Computed values

a single Rh-for-Mo substitution in the uppermost atomic plane of Mo(100) was studied in rev-vdW-DF2, where its height of the rhodium atom over the uppermost atoms of the pristine surface equals -0.09 angstrom, its off-site displacement of Rh equals 0.24 angstrom, its shortest Rh–Mo distance equals 2.64 angstrom, its Bader charge of the rhodium atom equals -0.76 e and its max. host atom displacement equals 0.27 angstrom. Rh substituting for one Co atom at a depth of 1.9 Å in Co/Si-terminated CoSi2(110) was studied in rev-vdW-DF2, where its height of the rhodium atom over the uppermost atoms of the pristine surface equals -1.82 angstrom, its off-site displacement of Rh equals 0.10 angstrom, its shortest Rh–Si distance equals 2.41 angstrom, its Bader charge of the rhodium atom equals -1.58 e and its max. host atom displacement equals 0.22 angstrom.